DFT results

We ran DFT (r2SCAN) on ThHfIr2 (No. 11) and found that its E_f is -0.99 eV atom⁻¹.
When W2Cr7Os3C8 (No. 187) is calculated with DFT (r2SCAN), the E_f is 0.08 eV atom⁻¹.
We ran DFT (r2SCAN) on LiCeIrSi2 (No. 129) and found that its E_f is -0.84 eV atom⁻¹.
When Ca4OF6 (P42/nmc) is calculated with DFT (r2SCAN), the E_f is -4.03 eV atom⁻¹.
We ran DFT (r2SCAN) on RaCu2S2 (No. 69) and found that its E_f is -1.01 eV atom⁻¹.
We ran r²SCAN+U on CsHgCoF6 (No. 119) and found that its E_f is -2.16 eV atom⁻¹.
When K2Sr2Mo3O12 (P1) (no spin) is calculated with DFT (r2SCAN), the E_f is -2.53 eV atom⁻¹.
We ran DFT (r2SCAN) on Ba2ZnF6 (Cmce) and found that its E_f is -3.67 eV atom⁻¹.
We ran r²SCAN+rVV10 on CsCdAuO2 (No. 67) and found that its E_f is -1.00 eV atom⁻¹.
When Y4Cu4O9 (No. 160) is calculated with DFT (r2SCAN), the E_f is -2.49 eV atom⁻¹.
We ran DFT (r2SCAN) on GdPa4N5 (No. 129) and found that its E_f is -1.77 eV atom⁻¹.
We ran DFT-PBE on Na2FeNbO6 (No. 146) and found that its E_f is -1.89 eV atom⁻¹.